r²SCAN predicts that the (100) face of lanthanum manganese nitride La₃Mn₂N₅ (space group Immm) (7.2 Å film) (remark: not the ground state) has a density of states within about 0.2 eV of the Fermi level of 0.385 states/eV per atom, a spin polarisation near the Fermi level of 23.61 % and a largest spin moment on one atom of 3.160 μB. GGA-PBEsol predicts that the barium vanadium nickel phosphide BaVNiP₂ (space group I4̄m2) has a density of states within about 0.2 eV of the Fermi level of 0.452 states/eV per atom, a spin polarisation near the Fermi level of 49.28 %, a shear modulus (Hill average) of 47.56 GPa, a Young's modulus (Hill average) of 119.6 GPa, an elastic constant C11 of 158.6 GPa and an elastic constant C12 of 53.51 GPa. GGA-PBEsol gives the (0001) surface of Ti3Nb2Al2 (space group R-3m) (13.3 Å film) a density of states within about 0.2 eV of the Fermi level of 1.183 states/eV per atom. GGA-PBEsol predicts that the (112̄0) face of lanthanum platinum selenide La₂PtSe (space group P6₃/mmc) (10.3 Å film) has a density of states within about 0.2 eV of the Fermi level of 0.753 states/eV per atom. HSE06 gives the (100) surface of ZrTaC2 (space group P4/nmm) (8.0 Å film) a density of states within about 0.2 eV of the Fermi level of 0.217 states/eV per atom. N12 gives the (100) face of hafnium zirconium nitride Hf₂ZrN (space group Cmmm) (7.2 Å film) a density of states within about 0.2 eV of the Fermi level of 0.937 states/eV per atom. optPBE-vdW gives rock-salt NpAs a density of states within about 0.2 eV of the Fermi level of 3.276 states/eV per atom, a mean Fermi velocity of 0.673 10⁵ m/s, a spin polarisation near the Fermi level of 94.29 % and a largest spin moment on one atom of 3.729 μB. As measured, it has an ordered moment of 2.5 μB (NaCl type, single crystal, for Np, field-induced ferromagnetic state at 50 kOe, neutron diffraction). GGA-PBEsol gives the (110) face of strontium vanadium oxide SrV₃O₈ (space group C2/m) (14.0 Å film) a density of states within about 0.2 eV of the Fermi level of 0.295 states/eV per atom, a spin polarisation near the Fermi level of 97.11 % and a largest spin moment on one atom of 0.545 μB. MS-PBEl gives the (100) face of IrCo₂Pt intermetallic (space group P4/nmm) (7.4 Å film) a density of states within about 0.2 eV of the Fermi level of 1.135 states/eV per atom, a spin polarisation near the Fermi level of -16.18 % and a largest spin moment on one atom of 2.066 μB. r²SCAN predicts that the (010) face of ZrRuIn intermetallic (space group Cmcm) (11.8 Å film) has a density of states within about 0.2 eV of the Fermi level of 0.803 states/eV per atom. r²SCAN gives In₃Ga₂Te₃Se₂ (space group I4/mmm) a density of states within about 0.2 eV of the Fermi level of 0.402 states/eV per atom. LDA gives the (110) face of VRh₈ intermetallic (space group I4/mmm) (11.3 Å film) a density of states within about 0.2 eV of the Fermi level of 1.352 states/eV per atom. HSEsol gives the scandium hafnium palladium germanide Sc₂HfPd₃Ge₃ (space group Amm2) a density of states within about 0.2 eV of the Fermi level of 0.425 states/eV per atom. mBEEF gives a slab model of the (010) surface of Co₅NiGa₆ intermetallic (about 12 Å thick ({110} on the underlying cubic axes), with Ru for the outermost Co) a density of states within about 0.2 eV of the Fermi level of 0.531 states/eV per atom. GGA-PBEsol gives a slab model of the (110) surface of ScAuAg intermetallic (about 7 Å thick, with Pd for the outermost Ag) a density of states within about 0.2 eV of the Fermi level of 0.656 states/eV per atom. r²SCAN predicts that Sc₄IrCu₂Al intermetallic (space group R3̄m) has a density of states within about 0.2 eV of the Fermi level of 0.557 states/eV per atom. r²SCAN gives the (101) surface of Mg2Sc2Zr (space group I4/mmm) (9.5 Å film) a density of states within about 0.2 eV of the Fermi level of 0.910 states/eV per atom. HSE06+D3(BJ) gives Hf₂TaSe₃Te₃ (space group Cm) a density of states within about 0.2 eV of the Fermi level of 0.289 states/eV per atom. r2SCAN-L predicts that the (112̄0) face of Sr₂PdGa₃ intermetallic (space group P6̄m2) (4.3 Å film) (remark: doubtful) has a density of states within about 0.2 eV of the Fermi level of 0.625 states/eV per atom. GGA-PBEsol gives the niobium cobalt boride NbCo₂B₂ (space group Cmc2₁) a density of states within about 0.2 eV of the Fermi level of 0.721 states/eV per atom. HISS predicts that the (11-20) surface of LaCo2 (space group P6/mmm) (9.7 Å film) (remark: doubtful: the cells may be in different spin or electronic states, so their differences needn't come from the stated change) has a density of states within about 0.2 eV of the Fermi level of 0.382 states/eV per atom, a spin polarisation near the Fermi level of -23.66 % and a largest spin moment on one atom of 1.934 μB. GGA-PBEsol predicts that the (101̄0) face of MgZr₆Bi₂ intermetallic (space group P6̄2m) (13.5 Å film) has a density of states within about 0.2 eV of the Fermi level of 1.053 states/eV per atom. r²SCAN predicts that the (010) surface of Sr2PdCuAs4 (space group Amm2) (11.0 Å film) (remark: doubtful) has a density of states within about 0.2 eV of the Fermi level of 0.486 states/eV per atom. GGA-PBEsol predicts that Sc2Ru3Al (space group Cmmm) has a density of states within about 0.2 eV of the Fermi level of 0.850 states/eV per atom. HSEsol predicts that an ultrathin sheet of Hf₂TaS₅Te (space group Cm) (2 layers) has a density of states within about 0.2 eV of the Fermi level of 0.271 states/eV per atom. BLYP predicts that a slab model of the (010) surface of Pd₆AuZn₂ intermetallic (about 11 Å thick ({001} on the underlying tetragonal axes)) (remark: doubtful) has a density of states within about 0.2 eV of the Fermi level of 0.536 states/eV per atom. r²SCAN gives VRh₄Pt₄ intermetallic (space group I4/mmm) a density of states within about 0.2 eV of the Fermi level of 0.802 states/eV per atom. r²SCAN predicts that the (001) surface of TiGaAl (space group I41/amd) (6.0 Å film) has a density of states within about 0.2 eV of the Fermi level of 0.459 states/eV per atom. PBEsol+D3 predicts that the silver gallium telluride AgGaTe₂ (space group R3m) has a density of states within about 0.2 eV of the Fermi level of 0.258 states/eV per atom and a mean Fermi velocity of 3.394 10⁵ m/s. r²SCAN predicts that the (100) surface of Ba3LaO4 (space group I4/mmm) (13.4 Å film) has a density of states within about 0.2 eV of the Fermi level of 0.309 states/eV per atom. GGA-PBEsol predicts that the yttrium iron germanide YFe₂Ge₂ (space group I4/mmm) has a density of states within about 0.2 eV of the Fermi level of 0.968 states/eV per atom, a spin polarisation near the Fermi level of -50.04 % and a largest spin moment on one atom of 0.589 μB. GGA-PBEsol gives the (0001) surface of IrCu2 (space group P-3m1) (12.6 Å film) a density of states within about 0.2 eV of the Fermi level of 0.728 states/eV per atom.